* amorphous SiO2 with 4.1 OH/nm², reaction O-H* + Hf(MeCp)2Me(OMe) → O-Hf(MeCp)2(OMe)* + CH4 (Hf(MeCp)2Me(OMe) = methoxo(methyl)bis(methylcyclopentadienyl)hafnium) at a full inhibitor layer of bis(dimethylamino)dimethylsilane (bound by SiMe2(NMe2)2 + H* → SiC4H12N* + C2H7N; 2.1 per nm²), less one molecule per cell,, surface cell area 1.45 nm²: r²SCAN+rVV10 (remark: one patch of a glass that a learned potential made; the reference layer relaxed to a lower form; the slab has a lower form) reacting H-C distance at the transition state 1.50 Å, reacting Hf-O distance at the transition state 2.36 Å, reacting O-H distance at the transition state 1.11 Å, reacting Hf-C distance at the transition state 2.49 Å
* amorphous HfO2 with 6.7 OH/nm², reaction O-H* + Hf(MeCp)2Me(OMe) → O-Hf(MeCp)2(OMe)* + CH4 (Hf(MeCp)2Me(OMe) = methoxo(methyl)bis(methylcyclopentadienyl)hafnium) at a full inhibitor layer of (dimethylamino)trimethylsilane (bound by SiMe3(NMe2) + H* → SiC3H9* + C2H7N; 2.5 per nm²), surface cell area 1.19 nm²: r²SCAN+rVV10 (remark: a spectator ligand has slipped on or left its metal; one patch of a glass that a learned potential made) reacting H-C distance at the transition state 1.50 Å, reacting Hf-O distance at the transition state 2.14 Å, reacting O-H distance at the transition state 1.15 Å, reacting Hf-C distance at the transition state 2.49 Å
* NH2/NH-terminated amorphous Si3N4 (4.3 NH2/nm², 4.3 NH/nm²), reaction N-H* + Hf(MeCp)2Me(OMe) → N-Hf(MeCp)2(OMe)* + CH4 (Hf(MeCp)2Me(OMe) = methoxo(methyl)bis(methylcyclopentadienyl)hafnium) at a full inhibitor layer of acetylacetone (enol) (bound by Hacac + NH2* → C5H7O2* + NH3; 3.4 per nm²), less one molecule per cell,, surface cell area 1.16 nm²: r²SCAN+rVV10 (remark: an unconfirmed saddle; one patch of a glass that a learned potential made; the slab has a lower form) reacting H-C distance at the transition state 1.26 Å, reacting Hf-N distance at the transition state 3.48 Å, reacting N-H distance at the transition state 1.54 Å, reacting Hf-C distance at the transition state 2.51 Å